First-principles data

Q: What does DFT (PBE) give for CrMnSi2 (space group P21) (+1% uniaxial strain along [010])?
A: The largest Mn–ligand distance in the first coordination shell is 2.824 Å and the average transverse strain is -0.237 %.

Task: estimate the DFT (PBE) result for Mn2AlO4 (space group Imma) (+1% biaxial strain in the (001) plane).
Answer: largest Mn–ligand distance in the first coordination shell 2.180 Å and lattice strain Δd/d0 of the (001) planes -0.880 %

Q: What does DFT (PBEsol) give for Mn3O4 (space group Fdd2, no. 43) (-0.8% uniaxial strain parallel to [001])?
A: The largest Mn–ligand distance in the first coordination shell is 1.990 Å and the average transverse strain is 0.324 %.

Q: What does DFT (PBEsol) give for Mn5O8 (space group C2/m, no. 12) ((001) in-plane biaxial strain of +1%) (remark: doubtful: this method may have relaxed the cell to another structure than the given one)?
A: The largest Mn–ligand distance in the first coordination shell is 2.096 Å and the lattice strain Δd/d0 of the (001) planes is -0.782 %.

Q: What does DFT (PBEsol) give for Mn3Co2Ni7 (space group P2/m, no. 10) ((001) in-plane biaxial strain of +1.6%)?
A: The largest Mn–ligand distance in the first coordination shell is 2.529 Å and the lattice strain Δd/d0 of the (001) planes is -0.882 %.

Task: estimate the DFT (PBEsol) result for MoMn (space group Cmmm, no. 65) (+1% uniaxial strain parallel to [100]).
Answer: largest Mn–ligand distance in the first coordination shell 3.101 Å and average transverse strain -0.372 %

Q: What does DFT (PBEsol) give for MnFeNi2 (space group Cmmm, no. 65) ((100) in-plane biaxial strain of +2.4%)?
A: The largest Mn–ligand distance in the first coordination shell is 2.531 Å and the lattice strain Δd/d0 of the (100) planes is -1.238 %.

Task: estimate the r2SCAN+rVV10 result for monoclinic MnSb2S4 ((001) in-plane biaxial strain of +0.75%).
Answer: largest Mn–ligand distance in the first coordination shell 2.642 Å and lattice strain Δd/d0 of the (001) planes -0.925 %

Q: What does DFT (LDA) give for MnVO4 (space group Cmcm, no. 63)?
A: The largest Mn–ligand distance in the first coordination shell is 1.906 Å.

Task: estimate the DFT (PBEsol) result for FeB-type MnB (space group Pnma) (+3% biaxial strain in the (001) plane).
Answer: largest Mn–ligand distance in the first coordination shell 2.206 Å and lattice strain Δd/d0 of the (001) planes -1.642 %

Task: estimate the DFT (PBEsol) result for MnFePtCo (space group Pmmm) (-1% biaxial strain in the (100) plane).
Answer: largest Mn–ligand distance in the first coordination shell 2.562 Å

Task: estimate the DFT (PBEsol) result for MnCoB4 (space group Pmm2, no. 25) ((001) in-plane biaxial strain of +1.2%).
Answer: largest Mn–ligand distance in the first coordination shell 2.113 Å and lattice strain Δd/d0 of the (001) planes -0.360 %

Task: estimate the DFT (PBE) result for MnFe2Ni3 (space group Pmma, no. 51).
Answer: largest Mn–ligand distance in the first coordination shell 2.533 Å

Q: What does DFT (PBEsol) give for Mn3FePd3Ni (space group Imm2, no. 44) (-1.5% uniaxial strain parallel to [100]) (remark: not the ground state)?
A: The largest Mn–ligand distance in the first coordination shell is 2.753 Å and the average transverse strain is 0.497 %.

Task: estimate the DFT (PBEsol) result for MnPtNi2 (space group Pmm2).
Answer: largest Mn–ligand distance in the first coordination shell 2.699 Å

Q: What does DFT (PBEsol) give for CuMn2AsSe4 (space group Cm, no. 8) ((001) in-plane biaxial strain of -1%)?
A: The largest Mn–ligand distance in the first coordination shell is 2.490 Å and the lattice strain Δd/d0 of the (001) planes is 1.200 %.

Task: estimate the DFT (PBE) result for MnCoPd2 (space group Pmmm, no. 47) ((100) in-plane biaxial strain of +2.4%).
Answer: largest Mn–ligand distance in the first coordination shell 2.798 Å and lattice strain Δd/d0 of the (100) planes -1.576 %

Task: estimate the DFT (r2SCAN) result for Li4Nb3Mn3Te2O16 (space group Cm) (+1.2% uniaxial strain along [010]) (remark: not the ground state).
Answer: largest Mn–ligand distance in the first coordination shell 2.284 Å and average transverse strain -0.360 %

Task: estimate the DFT (PBE) result for MnFe4Ni11 (space group Cm) (-1.2% biaxial strain in the (010) plane).
Answer: largest Mn–ligand distance in the first coordination shell 2.559 Å and lattice strain Δd/d0 of the (010) planes 1.415 %

Q: What does DFT (PBEsol) give for MnFe3Ni4 (space group P2/m) (+1.5% biaxial strain in the (001) plane)?
A: The largest Mn–ligand distance in the first coordination shell is 2.522 Å and the lattice strain Δd/d0 of the (001) planes is -0.641 %.

Q: What does DFT (PBE) give for VMnB4 (space group Pmmm, no. 47) ((100) in-plane biaxial strain of -1.2%)?
A: The largest Mn–ligand distance in the first coordination shell is 2.277 Å and the lattice strain Δd/d0 of the (100) planes is 0.466 %.

Task: estimate the DFT (r2SCAN) result for MnFePd3Ni3 (space group Pmmm, no. 47) (+1.6% uniaxial strain parallel to [010]).
Answer: largest Mn–ligand distance in the first coordination shell 2.764 Å and average transverse strain -0.555 %

Q: What does DFT (PBE) give for Mn2IrCu (space group Pmmm)?
A: The largest Mn–ligand distance in the first coordination shell is 2.724 Å.

Q: What does DFT (PBEsol) give for MnFeNi2P2 (space group Pmn21)?
A: The largest Mn–ligand distance in the first coordination shell is 2.339 Å.

Task: estimate the DFT (PBE) result for Y4MnCuTi2O12 (space group P-1, no. 2) ((001) in-plane biaxial strain of -1.5%).
Answer: largest Mn–ligand distance in the first coordination shell 2.226 Å and lattice strain Δd/d0 of the (001) planes 1.572 %

Q: What does DFT (PBEsol) give for MnS (space group Cmc21, no. 36) (-1% uniaxial strain parallel to [001])?
A: The largest Mn–ligand distance in the first coordination shell is 2.329 Å and the average transverse strain is 0.418 %.

Q: What does DFT (PBEsol) give for MnPtTe2 (space group Imm2, no. 44) ((001) in-plane biaxial strain of +2.4%)?
A: The largest Mn–ligand distance in the first coordination shell is 2.837 Å and the lattice strain Δd/d0 of the (001) planes is -2.683 %.

Task: estimate the DFT (PBE) result for Mn3Ni3Sn2 (space group Pm, no. 6) (+1.2% uniaxial strain parallel to [100]).
Answer: largest Mn–ligand distance in the first coordination shell 3.019 Å and average transverse strain -0.365 %

Q: What does DFT (PBEsol) give for NiMn (space group Amm2)?
A: The largest Mn–ligand distance in the first coordination shell is 2.508 Å.

Task: estimate the DFT (PBE) result for Mn (space group Fmmm, no. 69).
Answer: largest Mn–ligand distance in the first coordination shell 2.852 Å

Q: What does DFT (PBEsol) give for MnTe (space group P63/mmc, no. 194) (+1.5% shear deformation between [0001] and [1-100]) (remark: doubtful)?
A: The largest Mn–ligand distance in the first coordination shell is 3.120 Å.

Task: estimate the DFT (PBE) result for MnCoF4 (space group Cmm2, no. 35).
Answer: largest Mn–ligand distance in the first coordination shell 2.159 Å